Calculated properties

crystal & symmetry & system & theory & remark & result \\
\hline
YFe6Si6 (yttrium iron silicide) & P6/mmm, No. 191 & (10-11) slab, thickness t = 7.4 Å & r²SCAN & - & density of states within about 0.2 eV of the Fermi level 0.514 states/eV per atom; spin polarisation near the Fermi level -12.88 %; largest spin moment on one atom 2.656 μB \\
W5RuPt4 intermetallic & P4/mmm, No. 123 & - & r²SCAN & - & density of states within about 0.2 eV of the Fermi level 0.587 states/eV per atom \\
LiTl intermetallic & Pm-3m, No. 221 & - & rev-vdW-DF2 & - & density of states within about 0.2 eV of the Fermi level 0.343 states/eV per atom; mean Fermi velocity 13.09 10⁵ m/s \\
Pd2Al intermetallic & I4/mmm, No. 139 & (110) slab, thickness t = 14.5 Å & r2SCAN-L & - & density of states within about 0.2 eV of the Fermi level 0.359 states/eV per atom \\
Sr6Sb3O2 & - & thin (101)-oriented layer, ca. 15 Å thick, in the ordered crystal's own setting, outermost O sites occupied by S & HSE & - & density of states within about 0.2 eV of the Fermi level 0.456 states/eV per atom \\
Sc6ZnBi2 & P-62m & - & r²SCAN & - & density of states within about 0.2 eV of the Fermi level 1.212 states/eV per atom \\
Fe4Co3 intermetallic & R-3m, No. 166 & - & r²SCAN & - & density of states within about 0.2 eV of the Fermi level 0.390 states/eV per atom; spin polarisation near the Fermi level -31.87 %; largest spin moment on one atom 3.016 μB \\
Au3GeSb & P-1, No. 2 & - & HSEsol & - & density of states within about 0.2 eV of the Fermi level 0.276 states/eV per atom \\
Mg5In2Sn2 intermetallic & - & thin (001)-oriented layer, thickness ≈ 12 Å, indices referred to the ordered cell & DFT-LDA & doubtful & density of states within about 0.2 eV of the Fermi level 0.376 states/eV per atom \\
ScIrSn intermetallic & P-62m, No. 189 & (10-10) slab, thickness t = 19.5 Å & GGA-PBEsol & - & density of states within about 0.2 eV of the Fermi level 0.560 states/eV per atom \\
Zr2PdAl & - & (110) film, about 11 Å thick, with Si for the outermost Al & r²SCAN & - & density of states within about 0.2 eV of the Fermi level 0.742 states/eV per atom \\
Sr4Ca3Zn2 intermetallic & C2/m, No. 12 & - & WC & - & density of states within about 0.2 eV of the Fermi level 1.151 states/eV per atom \\